Computed values

We ran r2SCAN meta-GGA on Te4Zr (P4/mcc) and found that its mass per unit volume is 6.13 g/cm³, its signed distance to the hull of all other phases (positive above) is 24 meV per atom, its E_coh is 3.61 eV atom⁻¹ and its D(EF) is 0.20 per eV per atom. We ran r2SCAN meta-GGA on Ag3Cd2 (Fdd2) and found that its mass per unit volume is 9.85 g/cm³, its signed distance to the hull of all other phases (positive above) is 10 meV per atom, its E_coh is 2.20 eV atom⁻¹ and its D(EF) is 0.23 per eV per atom. When Zn3Al2Te6 (R3) is calculated with r2SCAN+rVV10, the mass per unit volume is 5.15 g/cm³, the signed distance to the hull of all other phases (positive above) is 19 meV per atom and the E_coh is 3.03 eV atom⁻¹. We ran r2SCAN+U on magnesium metavanadate (P-1) and found that its mass per unit volume is 3.66 g/cm³ and its signed distance to the hull of all other phases (positive above) is 16 meV per atom. When O8SiZr3 (I-42m) is calculated with r2SCAN meta-GGA, the mass per unit volume is 5.53 g/cm³, the signed distance to the hull of all other phases (positive above) is 47 meV per atom and the E_coh is 7.24 eV atom⁻¹. When InZr (P4/mmm) is calculated with r2SCAN+rVV10, the mass per unit volume is 7.89 g/cm³, the signed distance to the hull of all other phases (positive above) is -37 meV per atom, the E_coh is 4.77 eV atom⁻¹ and the D(EF) is 0.57 per eV per atom. When N4Sc3Zr (Cmmm) is calculated with r2SCAN meta-GGA, the mass per unit volume is 5.08 g/cm³, the signed distance to the hull of all other phases (positive above) is -1 meV per atom, the E_coh is 6.77 eV atom⁻¹ and the D(EF) is 0.15 per eV per atom. We ran r2SCAN meta-GGA on CuSc3 (Pnma) and found that its mass per unit volume is 3.94 g/cm³, its signed distance to the hull of all other phases (positive above) is 20 meV per atom, its E_coh is 4.12 eV atom⁻¹ and its D(EF) is 0.39 per eV per atom.